DFT results

Mg and Si co-doped wurtzite GaN (8.33% and 8.33% of cation sites, respectively) ((0001)-oriented film at 0% biaxial strain, single Ga₄₀Mg₄Si₄N₄₈ special quasirandom structure, monodomain) was studied in GGA-PBEsol (remark: not checked against measurements), where its elastic stiffness constant C11 equals 332 GPa, its elastic stiffness constant C12 equals 125 GPa, its elastic stiffness constant C13 equals 93 GPa, its elastic stiffness constant C33 equals 359 GPa and its elastic stiffness constant C44 equals 88 GPa.